Simulation summary

Bi3SbS6 [P2_1] was studied in r²SCAN+rVV10, where its density ρ equals 6.11 g/cm3, its signed distance to the hull of all other phases (positive above) equals 75 meV/atom and its atomisation energy per atom equals 3.23 eV atom⁻¹. Within r2SCAN, YScTi [P6_3/mmc] is found to have a density ρ of 4.00 g/cm3, a signed distance to the hull of all other phases (positive above) of 179 meV/atom, an atomisation energy per atom of 4.10 eV atom⁻¹ and a DOS(EF) of 0.94 per eV per atom. Within r2SCAN, Ca2HfZrS6 [P2_1/c] is found to have a density ρ of 4.08 g/cm3, a signed distance to the hull of all other phases (positive above) of 29 meV/atom and an atomisation energy per atom of 5.43 eV atom⁻¹. Within r2SCAN, CsZnGaTe3 [C2/c] is found to have a density ρ of 4.95 g/cm3, a signed distance to the hull of all other phases (positive above) of -3 meV/atom and an atomisation energy per atom of 2.76 eV atom⁻¹.